DFT results

At the GGA-PBEsol level, CdHfF6 (P4/mmm, No. 123) (P4/mmm order with 33% unlike pairs) shows a reflectance at 589 nm of 3.046 %, a refractive index at 589 nm of 1.423, an extinction coefficient at 589 nm of 0.002, a refractive index at 193 nm of 1.654 and an extinction coefficient at 193 nm of 0.242.

At the r²SCAN level, a sheet of InGaSSe (+1.5% biaxial strain in its plane) shows a hole mass (harmonic mean over directions) of 0.582 m_e, an energy relative to the unstrained cell of 2.828 meV/atom and a mean in-plane stress, positive in tension of 0.644 N/m.